| compound | space group | case | theory | remark | log10 of the vacancy concentration per host atom required to trap 50% of the S at 100 °C | log10 of the vacancy concentration per host atom required to trap 50% of the S at 400 °C | log10 of the vacancy concentration per host atom required to trap 50% of the S at 800 °C |
|---|---|---|---|---|---|---|---|
| orthorhombic dimolybdenum carbide | Pbcn | bound S–vacancy pair, with the vacancy on the Mo site, | RPBE on rescaled r2SCAN geometries | not checked against measurements; the lowest interstitial has a host atom off its site, which may take a high barrier to reach; in the undisturbed crystal it would dissolve less, bind to vacancies more strongly and perhaps move faster | -38.0 | -21.2 | -13.4 |
| Ti | P63/mmc | S trapped at a vacancy | r2SCAN+rVV10 on rescaled r2SCAN geometries | not checked against measurements | -22.8 | -13.2 | -8.7 |
| orthorhombic dinickel silicide | Pnma | bound S–vacancy pair, with the vacancy on the Ni site,, minimum-energy site among the crystallographically distinct Ni positions | r2SCAN+rVV10 on rescaled r2SCAN geometries | not checked against measurements; the small cell strains the interstitial, raising its energy; includes the vacancy's move to another kind of site | -34.7 | -19.4 | -12.3 |
| hexagonal tantalum nitride | P6̄2m | bound S–vacancy pair, with the vacancy on the Ta site,, minimum-energy site among the crystallographically distinct Ta positions | PBEsol on rescaled r2SCAN geometries | not checked against measurements; the small cell strains the interstitial, raising its energy; includes the vacancy's move to another kind of site | -36.5 | -20.4 | -13.0 |